Calculated properties

loss of one F atom from adsorbed SiHF2 to the Mo(111) surface, leaving SiHF* and F*; optB88-vdW//rev-vdW-DF2 (remark: not checked against measurements); reaction energy at infinite separation of the adsorbed species -0.10 eV
elementary step SiI3CH3* + * → SiI2CH3* + I* on TaSi2(10-12) with Si termination; rev-vdW-DF2 (remark: not checked against measurements; the surface itself rearranges); reaction energy at infinite separation of the adsorbed species -1.51 eV